Calculated properties

## HfO2 (amorphous, 6.7 surface OH per nm²), C atom (in C4H12HfN2; bonded to 3 H and N; one of 4 alike) of the adsorbed product of the step O-H* + O-Hf(NMe2)3* → (O)2Hf(NMe2)2* + HNMe2 (earlier: Hf(NMe2)4 binds at O-H and loses NMe2 as HNMe2), at a coverage of 0.84/nm²
r2SCAN ΔSCF on r2SCAN+rVV10 geometries results
remark: its lab check passed, but had no case like this; one small patch, and a learned potential made the glass; the product may have lower forms
C 1s binding energy (referenced to the vacuum level of the adsorbate-free surface, calibrated to one measured line): 289.62 eV

## α-cristobalite SiO2(101) slab with single (Q3) silanols at a coverage of 4.9 nm⁻², C atom (in C3H9O4Si; bonded to 3 H and C) of the adsorbed product of the step O-SiHMe(OEt)* + O3 → O-SiMe(OEt)(OOOH)* (earlier: SiHMe(OEt)2 binds at O-H and loses OEt as EtOH), at a coverage of 0.61/nm²
r2SCAN ΔSCF on r2SCAN+rVV10 geometries results
remark: its lab check passed, but had no case like this; the product may have lower forms
C 1s binding energy (referenced to the vacuum level of the adsorbate-free surface, calibrated to one measured line): 290.53 eV